First-principles data

Mn2Sr2BaSi4O14 (#5), neutral Si vacancy (site 2 of 2), 46-site supercell
functional: DD-PBE0
remark: doubtful
computed maximum bandgap in the neighbourhood of the Fermi energy: 3.026 eV
computed electronic gap between occupied and empty levels: 3.026 eV
total spin magnetic moment of the cell: 12 Bohr magnetons
maximum local spin moment: 3.465 Bohr magnetons

HfTa3C2 (C2/m)
functional: PET-OMAD-S (machine-learned potential)
ΔH_f: -0.66 eV atom⁻¹

PtNi4Cu4 (I4/mmm)
functional: r2SCAN
remark: doubtful: a missing or small moment may come from starting with too little spin, or none
density of electronic states g(E) within roughly 0.2 eV on either side of the Fermi level: 0.933 states/eV per atom

δ-Cr
functional: WC
density of electronic states g(E) within roughly 0.4 eV on either side of the Fermi level: 0.843 states/eV per atom